When an Al-for-Zn substitution (Al$_\text{Zn}$) in tetragonal SrAgZnSi$_{2}$ (I$\bar{4}$m2) (1/5 substitution) is calculated with DFT-HSE06 (remark: doubtful: it includes the strain energy of another functional's geometry), the energy of substitution is -0.08 eV.
We ran OFR2 on a neutral Pt monovacancy (V$_\text{Pt}$) (site 1 of 4) in monoclinic HfMoPt$_{4}$Si$_{6}$ (Pm) (simulation box of 24 atoms) and found that its electronic density of states near the Fermi level (within about 0.4 eV) is 0.304 states/eV per atom.